Within r2SCAN, tin silicide (SnSi23) (space group Pm-3n, #223) is found to have an average net Bader charge per Sn atom of 0.50 e and an average net Bader charge per Si atom of -0.02 e. SrRhPb (space group C2/m) was studied in r2SCAN, where its unscreened plasma energy of the conduction electrons equals 3.34 eV, its smallest eigenvalue of the unscreened plasma frequency tensor equals 1.86 eV, its lowest plasmon frequency equals 10.98 eV, its −ε′/ε″ (633 nm) equals 0.28, its total solar absorptance of an opaque surface equals 46 % and its visible light transmittance of a 10 nm film equals 35 %.